{"compound": "InGaSbAs", "space_group": "Cm, #8", "method": "PBEsol", "average volume per atom [A^3/atom]": 28.4}
{"compound": "Sr₂FeO₃H", "space_group": "Immm, #71", "method": "r²SCAN", "compression modulus [GPa]": 107}
{"compound": "Cd₂CoHgTe₄", "space_group": "Pmm2, #25", "method": "PBEsol", "remark": "doubtful: it relaxed to a cell whose proportions differ from the given one's by over 8%", "average volume per atom [A^3/atom]": 31.2}
{"compound": "Ag₄Fe₂Sn₂Se₇S", "space_group": "Pm, #6", "system": "at 4 GPa", "method": "r²SCAN", "magnetization M [μB per atom]": 0.00}